We ran transition-state theory on rev-vdW-DF2//r2SCAN+rVV10 on the reaction Ru(dmpd)2 → C14H21Ru* + H* (by C-H scission; Ru(dmpd)2 = bis(2,4-dimethylpentadienyl)ruthenium) on a-MoO₃ surface (4.1 OH nm⁻²) representing the native oxide of molybdenum (1.46 nm² slab cell, gas phase at 10 Pa) (remark: this method missed its lab check on sticking probabilities; a structure isn't fully relaxed; from a constrained structure, not a true saddle; includes a surface proton's move; its electronic state is in doubt; one patch of a glass that a learned potential made; with estimated vibrations) and found that its log10 k_fwd (k_fwd in s⁻¹, adsorbed reactant) at 250 °C is -3.0. We ran HSE on nitrogen substituting for oxygen in hafnium oxide (HfO₂) (No. 29) (charge +2, spin 1/2, on the O site with 3 Hf at a mean 2.10 Å, about C1 symmetry, nucleus: Hf with 6 O at 2.05 to 2.20 Å and 1 N at 2.20 Å, 2.2 Å from the atom with the most spin) (remark: the electron may be partly the host's own; the isotropic part lacks core polarization) and found that its smallest-magnitude principal value of the ¹⁷⁷Hf hyperfine tensor is -13.6 MHz, its ¹⁷⁷Hf principal hyperfine coupling constant (middle by magnitude) is -13.7 MHz and its ¹⁷⁷Hf principal hyperfine coupling constant (largest in magnitude) is -14.3 MHz. When gaseous BiO (name: bismuth monoxide) is calculated with PBE0-D3(BJ)//ωB97X-D3(BJ) (remark: not checked against measurements), the first vertical ionization energy is 8.27 eV, the adiabatic ionisation potential (AIP) is 8.27 eV, the vertical electron affinity is 1.22 eV, the EA_adiab is 1.34 eV and the first VDE of the corresponding monoanion is 1.36 eV. We ran LC-ωPBE-D3(BJ)/SMD//B3LYP-D4 on In–Sb bond scission in InCl₂(H₂O)-SbH₂, a molecular model of InSb, via acidic hydrolysis with H₃O⁺ in water (3 more waters included explicitly, 1 mol dm⁻³ etchant, proceeds by hydrolysis) (remark: this method missed its lab check; no saddle was found, so a constrained structure stands in for it; includes the metal's uptake of water; the metal may hold too few waters) and found that its Gibbs free energy change ΔG on going from the separated reactants to the second TS (In–Sb scission) at 25 °C is 49.8 kJ mol⁻¹. When the isolated neutral Ga–Hg diatomic system (lowest-energy state found, μ > 0 for Hg(δ+) polarity) is calculated with scalar-relativistic r2SCAN, the net electric dipole at a pair distance of 1.4 Å is 0.08 D, the net electric dipole at a pair distance of 1.5 Å is 0.23 D, the net electric dipole at a pair distance of 1.6 Å is 0.33 D, the net electric dipole at a pair distance of 1.8 Å is 0.43 D, the net electric dipole at a pair distance of 2 Å is 0.46 D and the net electric dipole at a pair distance of 2.2 Å is 0.45 D. When RuAl (CsCl structure) Σ3 (111)[11̄0] STGB containing Cu substituted for Al (segregant areal density 1.62 nm^-2) is calculated with r²SCAN (remark: not checked against measurements), the segregation energy at the most favourable site relative to the corresponding bulk RuAl site, negative if bound is -0.65 eV. We ran r2SCAN+rVV10 on a freestanding GaN thin film with (100) surfaces and 4 cation layers derived from the Fm-3m rocksalt structure (clean surface) (remark: not checked against measurements) and found that its surface stress f along the 2.98 Å cell axis (f > 0 for tension) is 4.28 N/m, its surface stress ⊥ 2.98 Å cell edge (+ tensile, − compressive) is 4.27 N/m and its unsigned shear surface stress along the cell's 2.98 Å side is 0.00 N/m. When sodium substituting for aluminum in magnesium aluminate spinel (No. 227) is calculated with r2SCAN with HSE06 band edges (remark: a further charge may be stable), the highest stable charge state is 0.00 e and the lowest stable defect charge state is -2 e. We ran RPBE//r2SCAN+rVV10 on the reaction Mg(NMe2)* + F* + Ga(NMe2)3(g) → Mg(NMe2)2* + GaF(NMe2)2(g) at a top Mg atom (originally bonded to 5 F) on (110) surface of MgF₂ (surface unit cell of 1.58 nm²) (remark: not checked against measurements; a state may be metastable) and found that its reaction energy for uptake of the ligand is 2.07 eV. We ran r²SCAN on a free-standing (001) slab, 1.17 nm thick, of molybdenum disilicide (MoSi₂) (No. 139) (conduction along [110] at 300 K, slab of 9 atomic layers cleaved to leave Si 1.29 Å above the underlying Mo plane on each face, ordered array of 9.7 O adatoms per nm² on the upper face) (remark: not checked against measurements; partly reconstructed from the ideal cut) and found that its ballistic conductance per unit width for a Fermi level shift of -0.2 eV is 4.66 G₀/nm, its ballistic conductance per unit width for a Fermi level shift of -0.1 eV is 3.34 G₀/nm, its ballistic conductance per unit width for a Fermi level shift of +0.1 eV is 4.19 G₀/nm and its ballistic conductance per unit width for a Fermi level shift of +0.2 eV is 5.07 G₀/nm. When a surface O atom (bonded to H and In, and to Mg of the adsorbate; 0.1 Å above the adsorbate-free surface's top heavy atom) beside the adsorbed product of the step O-Mg(C5H5)* + H2O → O-Mg(OH)* + CpH (earlier: MgCp2 binds at O-H and loses Cp as CpH) on am-InGaZnO₄ with a surface OH concentration of 6.9 per nm² (surface coverage 0.86 nm⁻²) is calculated with r2SCAN ΔSCF on r2SCAN+rVV10 geometries (remark: its lab check passed, but had no case like this; one small patch, and a learned potential made the glass; the surface is metastable, as it has a lower form; the product may have lower forms), the binding energy E_b of the oxygen 1s level with respect to the vacuum level of the surface without adsorbates (calibrated to one measured line) is 536.22 eV, the O 1s relative binding energy (substrate line set to zero) is 1.67 eV, the initial-state term of ΔE_B(O 1s) relative to the substrate line is 0.11 eV and the final-state component of the O 1s CLS (referenced to the substrate line) is 1.56 eV. When the gas-phase reaction Ti(NEtMe)4 → TiH(NEtMe)3 + MeN=CHMe is calculated with transition-state theory on ωB97M-V//PBE0-D3(BJ) (remark: not checked against measurements), the log10 k∞ (s⁻¹) at 200 °C is -8.1, the log10 k∞ (s⁻¹) at 300 °C is -4.5 and the log10 k∞ (s⁻¹) at 400 °C is -1.9. When a substitutional germanium atom paired with the silicon self-interstitial in silicon (Si) (charge -1, spin 1/2, about Cs symmetry, nucleus: Ge with 4 Si at 2.34 to 2.53 Å, part of the defect and with the most spin) is calculated with DD-PBE0 on HSE06 geometries (remark: probably depends on the cell's size; sensitive to the k-mesh; the isotropic part lacks core polarization), the isotropic hyperfine coupling A_iso of the ⁷³Ge nucleus is 1.28 MHz and the uniaxial part (A∥ − A_iso)/2 of the Ge-73 hyperfine tensor is -6.17 MHz. When the gas-phase reaction InH3 + NH3 → InH2(NH2) + H2 is calculated with PBE0-D3(BJ) (remark: not checked against measurements; the barrier from the reactants' complex may be much higher), the one-step enthalpic barrier at 298 K, measured from the isolated reactants is 64.4 kJ mol⁻¹ and the ΔS^‡ of the elementary step at 298 K and 1 bar, vs. separated reactants is -131 J/(mol K). We ran r2SCAN+rVV10 on an unsupported (101) nanosheet comprising 5 cationic layers of t-Hf₀.₅Zr₀.₅O₂ (P42/nmc) (clean film at a biaxial strain of +3%, Hf planes alternating with Zr planes, indexed to a 3.6 × 3.6 × 5.2 Å bulk cell) (remark: not checked against measurements; it may have no barrier to the lower form; only metastable) and found that its surface stress f along the 7.37 Å cell axis (f > 0 for tension) is 2.41 N/m, its surface stress ⊥ 7.37 Å cell edge (+ tensile, − compressive) is 2.27 N/m and its unsigned shear surface stress along the cell's 7.37 Å side is 0.44 N/m. We ran rev-vdW-DF2//r2SCAN+rVV10 on the reaction In (second layer) + Si (top layer) → In (top layer) + Si (second layer) (direct exchange between the top two layers; the two bonded atoms swap places directly, with no adatom or vacancy to help) on clean silicon (001) surface with a 2×1 reconstruction (surface cell area 2.36 nm²) (remark: not checked against measurements; the surface rearranged as it relaxed) and found that its ΔE_rxn is -0.65 eV.